- baddeleyite-type HfO2, Te on the O site (Te_{O}), O site, CN = 4 (Hf), d_avg = 2.20 Å, M = 0 μB (q = +4), 1 μB (q = +3): r2SCAN (remark: it has rearranged away from the named sites; one charge is never the lowest (negative U); an unsure charge correction; this method missed its lab check) transition level (3+/4+) above E_v 2.08 eV, transition level (3+/4+) below E_c 2.50 eV